Task: estimate the r2SCAN meta-GGA result for Ca₄PoTe₃ [Pm3̄m].
Answer: ε(0) 11.9

Q: What does HSEsol give for TiCuAl₂ [I4̄m2]?
A: The vt (polycrystal) is 3.556 km s⁻¹ and the elastic Debye temperature θD is 484.0 K.